Simulation summary

SiC (space group P63/mmc), (11-20) surface, 8.6 Å film
functional: DFT-PBE
remark: doubtful
density of states within about 0.4 eV of the Fermi level: 0.139 states/eV per atom

Ru2CoAl3 (space group Cmmm)
functional: rev-vdW-DF2
remark: doubtful: it includes the strain energy of another functional's geometry
formation energy: -0.62 eV per atom